Calculated properties

[r²SCAN] MgSnO3 in R3c: ω_max = 728 cm-1, frequency of the highest longitudinal optical (LO) mode at the Γ point = 728 cm-1, average phonon frequency ⟨ω⟩ = 386 cm-1, Debye temperature from the mean phonon frequency = 740 K, maximum phonon gap = 44 cm-1, phonon zero-point energy E_ZP = 71.7 meV/atom
[r2SCAN+rVV10] SrCa5Se6 in C2/m: ω_max = 264 cm-1, frequency of the highest longitudinal optical (LO) mode at the Γ point = 264 cm-1, average phonon frequency ⟨ω⟩ = 148 cm-1, Debye temperature from the mean phonon frequency = 284 K, maximum phonon gap = 0 cm-1, phonon zero-point energy E_ZP = 27.6 meV/atom
[r2SCAN+rVV10] tetragonal MgSe4SnZn in I-4, No. 82: ω_max = 316 cm-1, frequency of the highest longitudinal optical (LO) mode at the Γ point = 316 cm-1, average phonon frequency ⟨ω⟩ = 158 cm-1, Debye temperature from the mean phonon frequency = 302 K, maximum phonon gap = 16 cm-1, phonon zero-point energy E_ZP = 29.3 meV/atom
[r²SCAN] Sr4RuO6 in R-3c: ω_max = 581 cm-1, average phonon frequency ⟨ω⟩ = 275 cm-1, Debye temperature from the mean phonon frequency = 527 K, maximum phonon gap = 0 cm-1, phonon zero-point energy E_ZP = 51.1 meV/atom, constant-volume specific heat capacity at 298 K = 0.424 kJ/(kg K)
[r²SCAN] Sr2GdBiO6 in P21/c: ω_max = 649 cm-1, average phonon frequency ⟨ω⟩ = 274 cm-1, Debye temperature from the mean phonon frequency = 525 K, maximum phonon gap = 67 cm-1, phonon zero-point energy E_ZP = 50.9 meV/atom, constant-volume specific heat capacity at 298 K = 0.329 kJ/(kg K)
[r²SCAN] trigonal Bi2Mg4O9 in P-3c1, No. 165: ω_max = 653 cm-1, frequency of the highest longitudinal optical (LO) mode at the Γ point = 651 cm-1, average phonon frequency ⟨ω⟩ = 364 cm-1, Debye temperature from the mean phonon frequency = 699 K, maximum phonon gap = 34 cm-1, phonon zero-point energy E_ZP = 67.8 meV/atom
[r2SCAN+U] monoclinic Ca2O6TaW in P21/c, No. 14: ω_max = 797 cm-1, average phonon frequency ⟨ω⟩ = 332 cm-1, Debye temperature from the mean phonon frequency = 638 K, maximum phonon gap = 61 cm-1, phonon zero-point energy E_ZP = 61.8 meV/atom, constant-volume specific heat capacity at 298 K = 0.364 kJ/(kg K)
[r²SCAN] trigonal AgS2Sc in P-3m1, No. 164: ω_max = 379 cm-1, frequency of the highest longitudinal optical (LO) mode at the Γ point = 376 cm-1, average phonon frequency ⟨ω⟩ = 180 cm-1, Debye temperature from the mean phonon frequency = 345 K, maximum phonon gap = 0 cm-1, phonon zero-point energy E_ZP = 33.4 meV/atom
[r²SCAN] monoclinic AlF4K in P21/m, No. 11: ω_max = 787 cm-1, frequency of the highest longitudinal optical (LO) mode at the Γ point = 786 cm-1, average phonon frequency ⟨ω⟩ = 315 cm-1, Debye temperature from the mean phonon frequency = 603 K, maximum phonon gap = 8 cm-1, phonon zero-point energy E_ZP = 58.5 meV/atom
[r²SCAN] tetragonal Np2Se5 in P42/nmc, No. 137: ω_max = 177 cm-1, average phonon frequency ⟨ω⟩ = 115 cm-1, Debye temperature from the mean phonon frequency = 220 K, maximum phonon gap = 0 cm-1, phonon zero-point energy E_ZP = 21.3 meV/atom, constant-volume specific heat capacity at 298 K = 0.195 kJ/(kg K)
[r2SCAN+rVV10] monoclinic Cs4O4Ru in C2/m, No. 12: ω_max = 688 cm-1, average phonon frequency ⟨ω⟩ = 203 cm-1, Debye temperature from the mean phonon frequency = 390 K, maximum phonon gap = 69 cm-1, phonon zero-point energy E_ZP = 37.8 meV/atom, constant-volume specific heat capacity at 298 K = 0.286 kJ/(kg K)
[r²SCAN] full-Heusler Fe2TiGe in Fm-3m: ω_max = 390 cm-1, frequency of the highest longitudinal optical (LO) mode at the Γ point = 384 cm-1, average phonon frequency ⟨ω⟩ = 251 cm-1, Debye temperature from the mean phonon frequency = 482 K, maximum phonon gap = 0 cm-1, phonon zero-point energy E_ZP = 46.7 meV/atom
[r²SCAN] SrNbF7 in P21/m: ω_max = 686 cm-1, frequency of the highest longitudinal optical (LO) mode at the Γ point = 686 cm-1, average phonon frequency ⟨ω⟩ = 291 cm-1, Debye temperature from the mean phonon frequency = 558 K, maximum phonon gap = 31 cm-1, phonon zero-point energy E_ZP = 54.1 meV/atom
[r2SCAN+rVV10] tetragonal Ca2OSb2Sr2 in I4/mmm, No. 139: ω_max = 389 cm-1, frequency of the highest longitudinal optical (LO) mode at the Γ point = 350 cm-1, average phonon frequency ⟨ω⟩ = 157 cm-1, Debye temperature from the mean phonon frequency = 301 K, maximum phonon gap = 0 cm-1, phonon zero-point energy E_ZP = 29.2 meV/atom
[r2SCAN+U] cubic Ca3Cr2O12Ti3 in Ia-3d, No. 230: ω_max = 858 cm-1, average phonon frequency ⟨ω⟩ = 380 cm-1, Debye temperature from the mean phonon frequency = 730 K, maximum phonon gap = 150 cm-1, phonon zero-point energy E_ZP = 70.8 meV/atom, constant-volume specific heat capacity at 298 K = 0.666 kJ/(kg K)
[r2SCAN+U] K2MnF6 in Fm-3m: ω_max = 688 cm-1, frequency of the highest longitudinal optical (LO) mode at the Γ point = 685 cm-1, average phonon frequency ⟨ω⟩ = 270 cm-1, Debye temperature from the mean phonon frequency = 517 K, maximum phonon gap = 168 cm-1, phonon zero-point energy E_ZP = 50.1 meV/atom